Simulation summary

Sr3Nb2CS4 in P2/m
functional: DFT-r2SCAN
formation energy: -1.77 eV per atom

tetragonal SmRu2Si2 in I4/mmm, NM calculation
functional: DFT-r2SCAN
formation energy: -0.97 eV per atom

orthorhombic Fe3S2Cl5 in Imm2
functional: r2SCAN+U+rVV10
formation energy: -0.73 eV per atom

orthorhombic copper(I) telluride in Cmcm
functional: r2SCAN+rVV10
formation energy: 0.03 eV per atom
observed: Cu2Te (phase not stated): formation enthalpy = -10 kcal/mol, or -0.145 eV/atom (298 K)

trigonal WAsO4 in P3
functional: r2SCAN+rVV10
formation energy: -1.84 eV per atom

monoclinic Sr2YbSi3O9 in C2/c
functional: DFT-r2SCAN
formation energy: -3.23 eV per atom

triclinic BiInWSe5 in P-1
functional: r2SCAN+rVV10
formation energy: -0.54 eV per atom

trigonal nickel monocarbide in P-3m1
functional: r2SCAN+rVV10
formation energy: 0.04 eV per atom

monoclinic BaAgTe2 in P2_1/c
functional: DFT-r2SCAN
formation energy: -1.10 eV per atom

tetragonal RuAl3 in P4_2/mnm
functional: DFT-r2SCAN
formation energy: -0.52 eV per atom

orthorhombic Nb3CrMn2Ge3 in Amm2
functional: DFT (LDA)
formation energy: -0.36 eV per atom

rhombohedral aluminum phosphate in R3m
functional: DFT-r2SCAN
formation energy: -2.65 eV per atom
observed: AlPO4 (phase not stated): formation enthalpy = -1733.8 kJ/mol (single crystal, 298 K)

orthorhombic Mg2CoSe3 in Pmmn
functional: r2SCAN+rVV10
formation energy: -1.03 eV per atom

monoclinic SrLaMnTaO6 in Pc
functional: DFT-HSE06
formation energy: -3.03 eV per atom

cubic CaSn3Se4 in Pm-3m
functional: r2SCAN+rVV10
formation energy: -0.91 eV per atom

rhombohedral Si2CO6 in R-3
functional: r2SCAN+rVV10
formation energy: -2.47 eV per atom

α-manganese telluride in P6_3/mmc
functional: DFT-r2SCAN
formation energy: -0.56 eV per atom
observed: formation enthalpy = -111.3 kJ/mol (NiAs type)

monoclinic copper(II) phosphate in P2_1/c
functional: DFT-HSE06
formation energy: -1.64 eV per atom
observed: Cu3(PO4)2 (P-1): formation enthalpy = -2231.4 kJ/mol (298 K)

YAlAs2 in P3m1
functional: r2SCAN+rVV10
formation energy: -0.95 eV per atom

Cu3Zn3In in Pmmm
functional: DFT-r2SCAN
formation energy: -0.08 eV per atom

orthorhombic Y2Cr2S5 in Pbca
functional: r2SCAN+rVV10
formation energy: -1.72 eV per atom

orthorhombic Mn5CP2 in Pbam, NM calculation
functional: r2SCAN+rVV10
formation energy: -0.11 eV per atom

Sr4O3 in P4/nmm
functional: DFT-r2SCAN
formation energy: -2.52 eV per atom

V5Fe10Ga4Si in I4/m
functional: DFT-r2SCAN
formation energy: -0.20 eV per atom

Zr2Nb4Mn7 in R-3m
functional: DFT-r2SCAN
formation energy: -0.07 eV per atom

InGeSb in P3
functional: r2SCAN+rVV10
formation energy: -0.09 eV per atom

monoclinic VSeF2 in P2_1/c
functional: r2SCAN+U+rVV10
formation energy: -2.17 eV per atom

Sr5VSb4 in R3
functional: DFT-r2SCAN
formation energy: -1.08 eV per atom

orthorhombic selenium dioxide in Cccm
functional: r2SCAN+rVV10
formation energy: -0.71 eV per atom
observed: SeO2 (P42/mbc): formation enthalpy = -230.1 kJ/mol, or -0.7949 eV/atom (298 K)

rhombohedral CrVO3 in R32
functional: r2SCAN+U
formation energy: -2.43 eV per atom

orthorhombic WCuSi in Ibam
functional: DFT-r2SCAN
formation energy: -0.08 eV per atom

monoclinic AgHf2O3(BO3) in C2/c
functional: DFT-r2SCAN
formation energy: -2.91 eV per atom